DFT results

Task: estimate the LDA result for MgCN2 (R-3m) (+1% [0001] uniaxial strain, lateral dimensions fixed).
Answer: E_strain 1.070 meV per atom and σ (uniaxial, tension positive) 4.114 GPa